Simulation summary

Ga3Al2N2As3 (R3m) by MACE-MPA-0 (machine-learned potential) → shear modulus (Hill average) 31.18 GPa, Young's modulus (Hill average) 83.27 GPa, elastic constant C11 109.8 GPa, elastic constant C12 53.48 GPa, elastic constant C13 68.66 GPa, elastic constant C33 190.5 GPa
In2 Pt1 (Fm-3m) by PET-OMat-S (machine-learned potential) → shear modulus (Hill average) 22.58 GPa, Young's modulus (Hill average) 62.32 GPa, elastic constant C11 112.7 GPa, elastic constant C12 73.48 GPa, elastic constant C44 24.83 GPa